Calculated properties

With r²SCAN, we obtain for the Au interstitial in bixbyite Sc2O3 a distance from the Au atom to its nearest neighbour, O (charge +5) of 2.01 Å, a distance from the Au atom to its nearest neighbour, O (charge +4) of 2.02 Å, a distance from the Au atom to its nearest neighbour, O (charge +2) of 2.02 Å and a distance from the Au atom to its nearest neighbour, O (charge -1) of 2.29 Å.